First-principles data

| Formula | Case | Theory | Remark | Ionization energy [eV] |
|---|---|---|---|---|
| indium monotelluride | ultrathin sheet | HSE06@PBE | - | 5.81 |
| molybdenum ditelluride | ultrathin sheet | DFT (PBE) | - | 4.83 |
| tin monosulfide | ultrathin sheet | DFT (r2SCAN) | doubtful: it relaxed to a cell whose proportions differ from the given one's by over 8% | 5.01 |
| Ga2Ge2S5 | sheet, on the lattice of Sc2Ge2S5 | DFT (r2SCAN) | - | 5.66 |
| W2MoSe6 | sheet | DFT (PBEsol) | - | 5.23 |
| ZrHf2S6 | ultrathin sheet | DFT (PBE) | - | 6.33 |
| PdPtSe2S2 | ultrathin sheet, +1.6% biaxial strain in its plane | AM05 | - | 5.14 |
| TiSSe | ultrathin sheet, +1.2% biaxial strain in its plane | BLYP | doubtful | 5.15 |
| GaInSe2 | ultrathin sheet | HSE06+D3(BJ) | doubtful | 6.37 |
| CrCl3 | sheet, on the lattice of CrBr3 | DFT (r2SCAN) | - | 7.68 |
| In4TeSeS2 | ultrathin sheet, -1% uniaxial strain in its plane, at right angles to a shortest lattice vector | DFT (r2SCAN) | doubtful | 6.17 |
| BiSbSeTe2 | ultrathin sheet, +1.5% biaxial strain in its plane | DFT (PBE) | doubtful | 5.38 |
| SnSb2S2Te2 | ultrathin sheet, +0.5% biaxial strain in its plane | DFT (PBEsol) | doubtful | 4.62 |
| PbSnS2 | sheet, +1.5% biaxial strain in its plane | RPBE | doubtful | 4.97 |
| MoW2S4Se2 | ultrathin sheet, +3% biaxial strain in its plane | DFT (r2SCAN) | doubtful | 5.91 |
| SnTiF8 | ultrathin sheet, +1% biaxial strain in its plane | DFT (PBEsol) | - | 10.39 |